Calculated properties

1. fluorinated monoclinic HfO2(-111) surface with 18.3 F atoms per nm², one impact of a neutral 25 eV Xe atom, θi = 0°, b = 1.14 Å from F at +1.0 Å and 1.30 Å from Hf at −0.5 Å relative to the top, T_slab = 0 K, at max force on the projectile: r²SCAN molecular dynamics (remark: one trajectory, not a mean) F_projectile 21.6 eV/Å, rNN(projectile–Hf) 2.18 Å, depth of the impinging particle referenced to the topmost atom of the host (positive downwards) -1.04 Å
2. F_O in low-density a-InGaZnO4 (5.53 g/cm³), O site, original bond lengths 1.90 Å (Ga), 2.02 Å (Zn), 2.11 Å (In), 2.12 Å (Zn): HSE06 (remark: a learned potential made the glass; not checked against measurements; one site in one model; it settled at another place or with other bonds) Fermi level, counted upwards from the conduction band minimum, at which the ion takes two electrons and parts into a neutral O vacancy and a distant ion (charge +1) 0.38 eV
3. free-standing single-layer hexagonal BN, recoil ejection of B from the surface, PKA: outermost B, 3 B-N bonds to the surface, recoil energy 20.46 eV at polar angle 50° from the outward normal, random unblocked azimuth, 4.06 nm² cell, 0 K, single MD trajectory: r²SCAN molecular dynamics potential energy change ΔV at 82.53 fs along the trajectory 17.70 eV
4. F penetration into stepped Rh(211), F_ads → F_sub for the weakest-bound of 4 adatoms per cell (5.6 atoms nm⁻²), minimum-energy sites, subsurface site taken within the first 2.15 Å, coadsorbates staying on the surface: RPBE + harmonic transition-state theory on rescaled rev-vdW-DF2 geometries and vibrations (remark: not checked against measurements; the saddle leads to a state with a displaced host atom) log₁₀ rate constant (s⁻¹) at 200 °C -33.7, log₁₀ rate constant (s⁻¹) at 300 °C -25.6, log₁₀ rate constant (s⁻¹) at 400 °C -20.0
5. acetylacetone (enol) adsorbed on bare TaC(100), coverage 0.78 per nm², intact: rev-vdW-DF2 (remark: the same calculation in r2SCAN+rVV10 missed its lab check) adsorption energy, defined as E(adsorbate/surface) − E(surface) − E(free adsorbate) -1.73 eV
6. gas-phase reaction Mn(CO)4 → Mn(CO)3 + CO: CCSD(T)//PBE0-D3(BJ) (remark: a ground state's spin is unsure; a large T1 diagnostic; the program warned about an electronic state) bond dissociation enthalpy at 298 K 857.3 kJ/mol
7. Al(C2H5)2(dmap) adsorbed on Al-terminated Ni2Al3(10-11), dmap: 1-dimethylamino-2-propoxide: detailed balance with unit sticking on rev-vdW-DF2 (remark: this method missed its lab check on binding energies) log10 of the thermal desorption rate constant k_des in s⁻¹ at 200 °C -1.8, log10 of the thermal desorption rate constant k_des in s⁻¹ at 300 °C 1.7, log10 of the thermal desorption rate constant k_des in s⁻¹ at 400 °C 4.2
8. wurtzite GaN (space group P63mc), Mn on Ga's site next to a vacancy of Ga, charge +2, spin 5/2, about Cs symmetry, nucleus: Mn with 4 N at 1.68 to 1.87 Å, part of the defect and with the most spin: DD-PBE0 on HSE06 geometries (remark: not checked against measurements; a state with opposed spins is lower; the ground state is unsure; the sign means little, as η is near 1) ⁵⁵Mn NQCC (eQV_zz/h) 24.1 MHz
9. NH2/NH-terminated β-Si3N4(0001) (6.0 and 6.0 nm⁻², respectively), reaction N-SiHCl2* + N → N-SiCl2* + NH (hydrogen abstraction by a radical; following N-H* + SiHCl3 → N-SiHCl2* + HCl; the grafted Si is bonded to one NH of the surface), 1.50 nm² supercell: r²SCAN+rVV10 (remark: no other adsorption site was searched) ZPE(adsorbed pre-reaction complex) − ZPE(separated reactants) 0.01 eV
10. amorphous Ga-Zn oxide (Ga:Zn = 1:5), Ga atom (with a share of the trapped electrons; neighbours O at 1.92, 2.01 and 2.02 Å; nearest metal Zn at 2.70 Å; 1.53 Å from the defect) at an O vacancy holding one H (charge -1; as H on metal; the missing O was bonded to 1 Ga and 2 Zn; nearest metals Ga at 1.5 Å, Zn at 1.5 Å, Zn at 1.9 Å, Zn at 3.1 Å and Zn at 3.2 Å): HSE06 ΔSCF on r²SCAN geometries (remark: not checked against measurements; a learned potential made the glass; it may ionize in a larger cell; metals trap two of the electrons, and in HSE06 such forms are almost never as stable as charge +1; without the cell's charged background, about 0.2 eV higher per unit of positive charge) ΔEB(Ga 2p) with respect to the pristine-film Ga average -0.81 eV
11. amorphous In-Ga-Zn oxide (In:Ga:Zn = 1:1:4), Zn atom (bonded to 4 O; 3.58 Å from the defect) at an O vacancy (charge 0; the missing O was bonded to 1 In and 3 Zn; nearest metals Zn at 1.5 Å, Zn at 1.6 Å, Zn at 1.6 Å, In at 2.4 Å and Zn at 3.6 Å): HSE06 on r²SCAN geometries (remark: such values missed their lab check; a learned potential made the glass) ⁶⁷Zn quadrupole coupling constant (C_Q) -29.5 MHz
12. reaction Rh(CH2CHCH2)(CO)2* → Rh(CO)2* + CH2CHCH2* on Si-terminated MnP-type RhSi(011) (axes b < a < c) precovered with 7.6 Cl per nm², surface cell area 1.58 nm²: harmonic transition-state theory on optB88-vdW//rev-vdW-DF2 (remark: the same calculation in rev-vdW-DF2 missed its lab check on clean surfaces' barriers; the barrier may be too high, as the path starts above the reactants' lowest state; the layer rearranges into a higher form than its reference, and a lower one may exist; may be too fast, as any rise to the separated fragments isn't counted) log10 of the reactive sticking coefficient at 300 °C, neglecting site blocking by the layer -3.3
13. AlCl3 on Al/Ni-terminated NiAl(110) at an EtCp precoverage of 3.0 per nm², surface cell area 1.64 nm²: r²SCAN+rVV10//rev-vdW-DF2 (remark: the same calculation in rev-vdW-DF2 missed its lab check on clean surfaces) energy of adsorption (negative = exothermic) -1.72 eV
14. H interstitial adjacent to the In-terminated InAs(001)/HfO2 interface, 1.3 Å into the InAs from interface 1, the upper cation-terminated (001) face of InAs against HfO2, bonded to 1 O at charge +1, bonded to 1 O at charge -1: HISS (remark: one site in one model; one charge is only metastable; the H stays a proton, with its electrons on the stack's own atoms; its depth differs with its charge; the same calculation in HSE06 missed its lab check) (+1/-1) charge transition level above the VBM of InAs 1.18 eV, (0/-1) charge transition level above the VBM of InAs -0.34 eV
15. shorted capacitor of polar (Pca21) Hf0.5Zr0.5O2 (001) on Ti-ended TiN(111) and under Al(111), 8 cation planes thick, ordered alloy, rock-salt TiN and fcc Al strained to fit the film, abrupt single-domain model, polarization counted from cubic fluorite, polarized toward the top interface, planes counted from the interface that the polarization points away from: r²SCAN+rVV10 (remark: not checked against measurements; the top electrode is strained by up to 6.9%; an electrode reconstructed) layer-resolved density of states at EF for cation layer 7 0.0099 per eV per cation, layer-resolved density of states at EF for cation layer 8 0.21 per eV per cation
16. gaseous BCl2(O2CH), name: dichloro(formato)borane: G0W0@ωB97X-D3(BJ)//ωB97X-D3(BJ) BE of occupied level 1 (levels counted from the highest, degeneracies grouped) 11.9 eV, BE of occupied level 2 (levels counted from the highest, degeneracies grouped) 12.1 eV, BE of occupied level 3 (levels counted from the highest, degeneracies grouped) 12.5 eV, BE of occupied level 4 (levels counted from the highest, degeneracies grouped) 12.8 eV, BE of occupied level 5 (levels counted from the highest, degeneracies grouped) 13.1 eV, BE of occupied level 6 (levels counted from the highest, degeneracies grouped) 13.8 eV
17. gallium zinc oxide (amorphous, 2 Ga per 1 Zn), O atom (bonded to 3 Ga; 3.06 Å from the defect) at interstitial H (charge -1; as a hydroxyl; nearest metals Ga at 2.5 Å, Zn at 2.5 Å, Zn at 2.5 Å, Zn at 2.6 Å and Ga at 2.7 Å): LAK on r²SCAN geometries (remark: such values missed their lab check; a learned potential made the glass; metals trap two of the electrons; includes a lasting rearrangement of the glass) electric quadrupole coupling constant C_Q of the O-17 nucleus 5.08 MHz
18. pristine monoclinic ZrO2(-111), C atom (bonded to 2 H, C and S) of intact adsorbed BuSH, adsorbate coverage of 0.75 per nm²: PBEsol ΔSCF on r²SCAN+rVV10 geometries (remark: not checked against measurements; at best metastable, as a reacted form is lower) core-level C 1s binding-energy shift (relative to C bonded to 2 H, C and S in gaseous BuSH) -0.66 eV
19. CuAl2 (space group I4/mcm), Sb migration by the vacancy mechanism, on Al's site, paired with a vacancy of Al, rich limits set by the pure elements or spontaneous vacancies, ignoring other compounds: PBEsol on r²SCAN geometries (remark: the same calculation in r2SCAN missed its lab check; an upper bound; diffusion in real samples may be far faster) activation energy for diffusion including vacancy formation in the copper-rich limit 1.71 eV, activation energy for diffusion including vacancy formation in the aluminum-rich limit 1.98 eV
20. isolated Hf adatom at the A-type step (square microfacet) of Re(0001): RPBE (remark: the same calculation in r2SCAN+rVV10 missed its lab check on metal adatoms) atomic adsorption energy at the ascending step edge, relative to the free atom (negative if bound) -6.861 eV
21. the aqueous oxidation of the Si-Si bond of SiH(OSiH3)(SiH3)-SiH3 (a cluster model of silicon's native oxide) by peracetic acid with HF, 3 further explicit waters, etchant at 1 mol/L, its parts already together, multistep oxidation: r²SCAN-D4/SMD//B3LYP-D4 (remark: this method missed its lab check) free energy of the pre-reaction complex with respect to the isolated reactants at 25 °C 24.9 kJ/mol, Gibbs energy change at 25 °C on going from the separated reactants to transition state 1 (Si-O formation accompanied by 3 H transfers) 72.1 kJ/mol, Gibbs free energy of the intermediate (adduct) relative to the separated reactants at 25 °C 63.5 kJ/mol, relative Gibbs energy of TS2 at 25 °C (forming Si-O, breaking Si-Si and O-O, transferring H, separated reactants = 0) 55.5 kJ/mol, Gibbs free energy change from the separated reactants to the product complex at 25 °C -491.1 kJ/mol
22. alpha-aluminum oxide, Ge at the Al position neighboring Y at the Al position, charge -1, atom: O with 2 Al at 1.80 to 1.92 Å, 1 Y at 2.05 Å and 1 Ge at 2.16 Å, 2.0 Å from the defect: HSE06 ΔSCF on r²SCAN geometries (remark: such values missed their lab check) binding-energy shift of the O 1s photoemission peak from its position in the defect-free material -1.34 eV
23. MgZn3Se4 (space group P-43m), interstitial Ru, an ordered alloy, in the growth that favours it most, with chemical potentials relative to the elements of 0 eV for Ru: r²SCAN with HSE06 band edges (remark: a lower state may be missing; not checked against measurements) formation energy (charge +2, Fermi level at VBM) 0.82 eV, formation energy (charge +1, Fermi level at VBM) 1.90 eV, formation energy (charge 0, Fermi level at VBM) 3.58 eV, formation energy (charge -1, Fermi level at VBM) 6.56 eV, formation energy (charge -2, Fermi level at VBM) 9.71 eV, formation energy ΔEf with the Fermi level at the center of the bandgap 3.22 eV
24. H interstitial in 3:1:2 (In:W:Zn) amorphous In-W-Zn oxide, sample-averaged: HISS (remark: a learned potential made the glass; not checked against measurements; single trapped electrons weren't searched, and may be lower in hybrids) thermodynamic transition level (+1/-1) below EC (most favorable site per charge state, only hydride configurations at q = -1) 0.00 eV, Ec − E(+1/-1), lowest-energy site for each charge state 0.40 eV